crystal, symmetry, case, theory, remark, result
3C-SiC, F-43m, Na on C's site, r²SCAN, -, nearest-neighbor Na-Si distance (charge state 0) 2.36 angstrom; off-center displacement of Na (charge state 0) 0.96 angstrom
free-standing GaSe monolayer with an Al adatom, -, -, HSE06, such values missed their lab check, (+/-) CTL above the VBM 2.19 eV; (+/-) CTL below the CBM 0.65 eV; (+1/-1) charge transition level relative to the vacuum level -4.12 eV
"SiN:H (Si-rich, amorphous, H content 13 at.%, model Si52N56H16)", -, "one H2O molecule, lowest-energy interstitial site of one cell, centre 2.32 Å from the nearest pristine host atom, shortest contact with the host H···N 1.83 Å, static configuration", r²SCAN+rVV10, "the glass is a bond-switching model; for the intact gas, which may also react with the glass", 7th largest harmonic wavenumber of the guest species with the host immobilized 290 1/cm; 8th largest harmonic wavenumber of the guest species with the host immobilized 240 1/cm; 9th largest harmonic wavenumber of the guest species with the host immobilized 190 1/cm
"amorphous multicomponent oxide with In, Ga and Zn cations in a mole ratio of 1:3:2", -, "O atom (neighbours Ga at 1.83 Å (which has 3 O), Zn at 1.95 Å (4 O), In at 2.16 Å (5 O); 3.12 Å from the defect) at an O vacancy (charge +1; the missing O was bonded to 2 Ga and 1 Zn; nearest metals Ga at 1.9 Å, Zn at 2.0 Å, Ga at 2.2 Å, Ga at 3.7 Å and Zn at 3.9 Å)", r²SCAN, a learned potential made the glass; this form is never the stable one in HSE06, atomic s spin population ρs in the PAW sphere 0.004 electrons; α minus β p-electron population in the atom's PAW sphere 0.059 electrons
orthorhombic disilicon dinitride oxide, "Cmc21, orthorhombic", "V_Si defect, charge -1, spin 1/2, about C1 symmetry, nucleus: Si with 2 O at 1.66 to 1.81 Å and 3 N at 1.81 to 2.01 Å, part of the defect, 3.55 Å from the atom with the most spin", HSE06, this charge is never the stable one; the isotropic part lacks core polarization, ²⁹Si principal hyperfine coupling constant (smallest in magnitude) -0.26 MHz; ²⁹Si hyperfine parameter A2 (principal values ordered by magnitude) 0.62 MHz; largest-magnitude principal value of the ²⁹Si hyperfine tensor 0.71 MHz
bare amorphous HfO2 surface, -, "MoCl5 adsorbed on a full inhibitor layer of butanethiol (bound by BuSH → C4H9S* + H*; 0.8 per nm²), at a gas pressure of 10 Pa, in a 1.19 nm² simulation cell", transition-state theory on r²SCAN+rVV10, not checked against measurements; one patch of a glass that a learned potential made; with estimated vibrations, "log10(equilibrium coverage) of the molecularly adsorbed species at 400 °C, as a fraction of sites and with reactions neglected 0.0"
"C2H6 adsorbed on Si0.5Ge0.5(100), with OH on each dimer's Si and H on its Ge, on alternate sides of the row", -, "coverage 0.82 per nm², intact", rev-vdW-DF2//r²SCAN+rVV10, not checked against measurements; one random arrangement of the alloy, ΔE_ads (negative means binding) -0.21 eV
gas-phase reaction [CdI2]2 → 2 CdI2, -, -, ωB97M(2)//PBE0-D3(BJ), not checked against measurements, dissociation enthalpy at 298 K 83.8 kJ/mol
"amorphous multicomponent oxide with In, Ga and Zn cations in a mole ratio of 2:2:1", -, "O atom (bonded to 1 In and 3 Ga at 1.95 to 2.06 Å), defect-free, melt-quenched sample 5", LAK on r²SCAN geometries, such values missed their lab check; a learned potential made the glass, C_Q(¹⁷O) 2.14 MHz
NaCl-type lanthanum monobismuthide, -, crystal structure from r2SCAN, LAK, "without dispersion, so weakly bound layers or chains may lie too far apart; its Fermi surface is small, so slight doping could change this greatly", "product of bulk resistivity and electron mean free path, ρ₀λ, for constant mean free path 156 ×10⁻¹⁶ Ω m²"
fcc elemental rhodium, -, Mn_Rh defect, PBEsol, -, local moment of the impurity atom 2.7 Bohr magnetons; defect-induced magnetic moment change ΔM 1.8 Bohr magnetons
hydroxylated monoclinic ZrO2(-111) facet bearing 4.5 bridging OH groups per square nanometer, -, "reaction Hf(NMe2)4 → Hf(NMe2)3* + NMe2* (Hf(NMe2)4 = tetrakis(dimethylamido)hafnium), simulation cell cross-section 1.33 nm²", HSE06-D3(BJ)//r²SCAN+rVV10, r2SCAN+rVV10 missed its lab check on barriers, TS energy relative to separated reactants -1.86 eV
CuAl2, I4/mcm, "interstitial F, under 1 bar of F2, if no compound forms", PBEsol on rescaled r²SCAN geometries, "not checked against measurements; beyond the dilute limit, so only a formal value", log10 of the fluorine solubility (atoms per host atom) at 100 °C 33.9; log10 of the fluorine solubility (atoms per host atom) at 400 °C 16.8; log10 of the fluorine solubility (atoms per host atom) at 800 °C 8.9
Al(CH3CH(CH2)CH3)Cp adsorbed on Al/Co-terminated CoAl(110), -, -, RPBE//rev-vdW-DF2, the same calculation in rev-vdW-DF2 missed its lab check; the program warned about an electronic state, formation energy w.r.t. Al(s) + CH4(g) + H2(g) 8.36 eV
δ-ZnCl2 cut to expose its (100) plane, -, "reaction Zn(CH3CN)* + CH3CN(g) → Zn(CH3CN)2* at a top Zn atom (originally bonded to 4 Cl), 1.82 nm^2 surface supercell", HSE06-D3(BJ)//r²SCAN+rVV10, not checked against measurements; a state may be metastable, reaction energy for uptake of the ligand -0.39 eV
"amorphous multicomponent oxide with In, Ga and Zn cations in a mole ratio of 3:1:2", -, "O atom (bonded to 3 In and 1 Zn; 2.78 Å from the defect) at interstitial H (charge -1; as H on metal; nearest metals In at 1.8 Å, Zn at 1.8 Å, In at 2.8 Å, Zn at 2.8 Å and Zn at 3.0 Å)", r²SCAN, "not checked against measurements; a learned potential made the glass; usually not the lowest form at this charge; includes a lasting rearrangement of the glass; without the cell's charged background, about 0.2 eV higher per unit of positive charge; with the core hole its sign may differ", "ΔEB(O 1s, initial state) with respect to the pristine-film O average 0.11 eV; change in the atom's initial-state O 1s binding energy on introducing the defect 0.25 eV"